Computed values

[rev-vdW-DF2] Ir(C2H4) adsorbed on Al/Ir-terminated IrAl(110) precovered with 5.9 AlCl per nm², 1.02 nm² cell: shortest Ir–Al bond length between adsorbate and surface = 2.54 Å, shortest iridium-iridium bond from adsorbate to surface = 3.00 Å, r(Ir–C) within the adsorbate = 2.14 Å, length of the longest C-H bond within the adsorbed species = 1.10 Å, carbon–carbon bond length in the adsorbate = 1.44 Å